## FrNi(CO3)2 (R-3)
r2SCAN+U results
mean Bader atomic volume of francium: 41.6 Å3
mean Bader atomic volume of nickel: 8.5 Å3
mean Bader atomic volume of carbon: 3.1 Å3
mean Bader atomic volume of oxygen: 14.2 Å3

## AsB₂GeNb₄ (P6̄m2)
r²SCAN results
mean Bader atomic volume of niobium: 13.5 Å3
mean Bader atomic volume of germanium: 20.2 Å3
mean Bader atomic volume of boron: 12.6 Å3
mean Bader atomic volume of arsenic: 19.9 Å3

## In₄MgRh (I4/mcm)
r²SCAN results
mean Bader atomic volume of magnesium: 6.5 Å3
mean Bader atomic volume of rhodium: 23.6 Å3
mean Bader atomic volume of indium: 24.9 Å3

## AuGa₂Nb₃ (Cmmm)
r²SCAN results
mean Bader atomic volume of niobium: 15.4 Å3
mean Bader atomic volume of gold: 21.6 Å3
mean Bader atomic volume of gallium: 16.2 Å3

## Al₁₄GaZn (Amm2)
r²SCAN results
mean Bader atomic volume of zinc: 17.0 Å3
mean Bader atomic volume of gallium: 19.7 Å3
mean Bader atomic volume of aluminum: 15.6 Å3

## C₂H₃K₂O₅P (P2₁/c)
r2SCAN+rVV10 results
mean Bader atomic volume of potassium: 19.1 Å3
mean Bader atomic volume of hydrogen: 4.2 Å3
mean Bader atomic volume of carbon: 7.9 Å3
mean Bader atomic volume of phosphorus: 3.5 Å3
mean Bader atomic volume of oxygen: 17.1 Å3

## B₂F₈Zn (C2/m)
r2SCAN+rVV10 results
mean Bader atomic volume of zinc: 9.2 Å3
mean Bader atomic volume of boron: 1.0 Å3
mean Bader atomic volume of fluorine: 13.9 Å3

## Cs₂F₆RbRu (Fm3̄m)
r²SCAN results
mean Bader atomic volume of cesium: 35.8 Å3
mean Bader atomic volume of rubidium: 23.1 Å3
mean Bader atomic volume of ruthenium: 12.1 Å3
mean Bader atomic volume of fluorine: 15.6 Å3